Computed values

formula; symmetry; system; functional; remark; result
gas-phase reaction Co(MeCp)(cod) → Co(cod) + MeCp; -; cod: 1,5-cyclooctadiene; a collision-limit estimate on ωB97M-V//PBE0-D3(BJ); "not checked against measurements; unsure, as CCSD(T) disagrees; spin-contaminated"; "log10 of the upper-bound first-order rate constant (s⁻¹) in the high-pressure limit at 200 °C -20.1; log10 of the upper-bound first-order rate constant (s⁻¹) in the high-pressure limit at 300 °C -12.9; log10 of the upper-bound first-order rate constant (s⁻¹) in the high-pressure limit at 400 °C -7.8"
hafnium in place of an titanium atom in amorphous TiN; -; mean over sites; r²SCAN; "not checked against measurements; a learned potential made the glass; sites were chosen for an easy hop of the host's atom"; "binding energy to a neighboring Ti vacancy (positive = attractive) 0.15 eV; Em into a neighbouring V_Ti 1.75 eV; difference in vacancy-mediated diffusion activation energy from Ti self-diffusion, taken as barrier difference less vacancy binding energy 0.28 eV"
alpha-quartz SiO2; No. 154; pair made of F at the O position and a Si vacancy, charge +1, atom: O with 2 O at 1.42 to 1.49 Å, part of the defect; r²SCAN ΔSCF; "such values missed their lab check; an unsure alignment"; "ΔEB(O 1s) relative to the perfect crystal 3.23 eV; initial-state O 1s binding-energy shift with respect to the pristine crystal 3.94 eV"
zincblende GaAs; -; pair made of N at the As position and a Ga vacancy, charge -2, spin 1/2, about C1 symmetry, nucleus: Ga with 4 As at 2.47 to 2.50 Å, 5.77 Å from the atom with the most spin; DD-PBE0 on HSE06 geometries; -; Voronoi spin population of the atom 0.034 electrons
conversion of adsorbed Ti(NH2)Cl2 and adsorbed hydrogen into adsorbed Ti(NH2)Cl and adsorbed HCl on N/Ti-terminated TiN(100); -; -; rev-vdW-DF2; "this method missed its lab check; only an estimate, as no saddle converged; a reactant or product has no intact minimum"; E_act vs. separately adsorbed reactants 2.07 eV
N dangling bond (backed by three Ga) with added H near the interface of SiO2 on GaN(1-100); -; 1.0 Å into the GaN from interface 1; HSE06; "one site in one model; a lower structure may be missing; not checked against measurements"; "dissociation energy for release of a free H atom, defect charge q = 0 in both initial and final states 4.98 eV; binding energy with respect to free atomic hydrogen (positive if favorable) for a Fermi level at the GaN valence band edge 4.98 eV; Eb vs. free H atom (EF = Ev + Eg/2 in GaN, > 0 if bound) 4.79 eV; E_bind(H) (isolated-atom reference, exothermic positive, EF = E_CBM of GaN) 3.18 eV"
reaction Ga(O)H(g) + e⁻ → GaH⁺(g) + O⁻(g) + e⁻; -; -; r²SCAN-D4//ωB97X-D3(BJ); not checked against measurements; 0 K thermochemical limit for the reaction 11.41 eV
monoclinic ZrO2; -; native Zr interstitial, charge +3, spin 1/2, about C1 symmetry, nucleus: O with 4 Zr at 2.04 to 2.33 Å, 4.31 Å from the atom with the most spin; r²SCAN on HSE06 geometries; in a test radical the isotropic part was over 25% off the all-electron value; "a_iso(¹⁷O) -3.10 MHz; ¹⁷O axial hyperfine parameter b with A∥ = a + 2b -3.43 MHz"